First-principles data

Task: estimate the HSE06 result for Sn3CuAg2 in R-3c.
Answer: ΔHf 0.1 eV per atom

Task: estimate the PBEsol result for CoCrO4 in No. 63.
Answer: ΔHf -1.5 eV per atom

Q: What does HSE06 give for Hf5Fe4Ga in No. 123 (remark: doubtful: it includes the strain energy of another functional's geometry)?
A: The ΔHf is 0.0 eV per atom.

Task: estimate the HSE06 result for ordered ScTe0.5Se0.5 in No. 187 (remark: doubtful: it includes the strain energy of another functional's geometry).
Answer: ΔHf -1.5 eV per atom

Q: What does PET-OMAD-S (machine-learned potential) give for La3W2N6 in No. 139?
A: The ΔHf is -1.0 eV per atom.

Task: estimate the HSE06 result for Rh2Al5 in No. 194 (remark: doubtful: it includes the strain energy of another functional's geometry).
Answer: ΔHf -0.9 eV per atom

Q: What does PET-MAD-S 1.6 (machine-learned potential) give for MgScRhPd in No. 216?
A: The ΔHf is -0.9 eV per atom.

Task: estimate the r²SCAN+rVV10 result for TaMoReSe6 in No. 8.
Answer: ΔHf -0.7 eV per atom